DFT results

compound, case, method, remark, result
reaction SiH2I* → SiHI* + H* on Si-terminated ZrSi2(021) (axes c < a < b), -, rev-vdW-DF2, -, Si-H distance in the transition state (breaking bond) 1.76 Å; magnitude of the transition state's imaginary frequency (rigid slab) 272 cm-1; net Bader charge on the adsorbate in the transition state -0.58 e; zero-point correction to the forward barrier -0.09 eV
"breakup of surface-bound SiHCl₃ into surface-bound SiCl₃ and H fragments on (021)-oriented, Si-terminated C49 TiSi₂ (crystal axes chosen so that a < c < b)", -, rev-vdW-DF2, -, Si-H distance in the transition state (breaking bond) 1.56 Å; magnitude of the transition state's imaginary frequency (rigid slab) 125 cm-1; net Bader charge on the adsorbate in the transition state -0.20 e; zero-point correction to the forward barrier -0.04 eV
the reaction SiH2F2* → SiHF2* + H* on Mo(111), -, rev-vdW-DF2, it probably has a faster way to split, Si-H distance in the transition state (breaking bond) 2.29 Å; magnitude of the transition state's imaginary frequency (rigid slab) 308 cm-1; net Bader charge on the adsorbate in the transition state -0.85 e; zero-point correction to the forward barrier -0.04 eV
splitting of surface-bound SiH₂Cl₂ into surface-bound SiHCl₂ and H on the Co/Si-terminated (100) face of CoSi already carrying 8.5 adsorbed chlorine atoms per square nanometer, 1.17 nm² cell, rev-vdW-DF2, the surface itself rearranges; getting through the layer probably has a higher barrier, Si-H distance in the transition state (breaking bond) 2.12 Å; magnitude of the transition state's imaginary frequency (rigid slab) 425 cm-1; net Bader charge on the adsorbate in the transition state -0.05 e; zero-point correction to the forward barrier -0.07 eV
the reaction SiH2F2* → SiHF2* + H* on Ni-terminated δ-Ni2Si(100) (axes b < a < c), -, rev-vdW-DF2, it probably has a faster way to split, Si-H distance in the transition state (breaking bond) 2.09 Å; magnitude of the transition state's imaginary frequency (rigid slab) 316 cm-1; net Bader charge on the adsorbate in the transition state -0.05 e; zero-point correction to the forward barrier -0.05 eV
SiH_ads → H_ads + Si_ads step on the Si-terminated Mo₅Si₃(110) surface, -, rev-vdW-DF2, -, Si-H distance in the transition state (breaking bond) 2.01 Å; magnitude of the transition state's imaginary frequency (rigid slab) 583 cm-1; net Bader charge on the adsorbate in the transition state -0.02 e; zero-point correction to the forward barrier -0.06 eV
"H atom transfer from adsorbed SiH₃F to the Si-terminated TaSi₂(101̄2) surface, leaving SiH₂F*", -, rev-vdW-DF2, -, Si-H distance in the transition state (breaking bond) 2.07 Å; magnitude of the transition state's imaginary frequency (rigid slab) 520 cm-1; net Bader charge on the adsorbate in the transition state -0.71 e; zero-point correction to the forward barrier -0.06 eV
cleavage of a bond to H in SiH₃N(C(CH₃)(NCH₃))(CH₃)* forming SiH₂N(C(CH₃)(NCH₃))(CH₃)* and H* on NiSi(111) terminated by a mixed Ni/Si layer, -, rev-vdW-DF2, "the barrier may be too low, as DFT didn't follow the whole path; it probably has a faster way to split", Si-H distance in the transition state (breaking bond) 2.15 Å; magnitude of the transition state's imaginary frequency (rigid slab) 484 cm-1; net Bader charge on the adsorbate in the transition state -1.42 e; zero-point correction to the forward barrier -0.07 eV
the reaction SiH2N(CH3)2* → SiHN(CH3)2* + H* on Si-terminated PtSi(011) (axes b < a < c), -, rev-vdW-DF2, -, Si-H distance in the transition state (breaking bond) 2.42 Å; magnitude of the transition state's imaginary frequency (rigid slab) 209 cm-1; net Bader charge on the adsorbate in the transition state -0.36 e; zero-point correction to the forward barrier -0.09 eV
the reaction SiH4* → SiH3* + H* on Si-terminated MnP-type RhSi(011) (axes b < a < c), -, rev-vdW-DF2, -, Si-H distance in the transition state (breaking bond) 1.60 Å; magnitude of the transition state's imaginary frequency (rigid slab) 74 cm-1; net Bader charge on the adsorbate in the transition state 0.02 e; zero-point correction to the forward barrier -0.01 eV
reaction SiH₃F* → SiH₂F* + H* on Ru/Si-terminated CsCl-type RuSi(110), -, rev-vdW-DF2, it probably has a faster way to split, Si-H distance in the transition state (breaking bond) 3.27 Å; magnitude of the transition state's imaginary frequency (rigid slab) 480 cm-1; net Bader charge on the adsorbate in the transition state -0.02 e; zero-point correction to the forward barrier -0.08 eV
the reaction SiH4* → SiH3* + H* on Si-terminated tetragonal MoSi2(112) precovered with 4.0 N(CH3)2 per nm², 1.24 nm² cell, rev-vdW-DF2, the saddle has no imaginary mode on a rigid slab, Si-H distance in the transition state (breaking bond) 1.95 Å; net Bader charge on the adsorbate in the transition state -0.44 e; zero-point correction to the forward barrier -0.02 eV